Calculated properties

orthorhombic V<sub>6</sub>Mo<sub>3</sub>Mn<sub>2</sub>Cr (space group Cmmm); AM05 (remark: doubtful: it includes the strain energy of another functional's geometry); formation energy from the elements: -0.14 eV per atom
TlGa4AlP6 (space group P3m1); SG4 (remark: doubtful: it includes the strain energy of another functional's geometry); formation energy from the elements: -0.26 eV per atom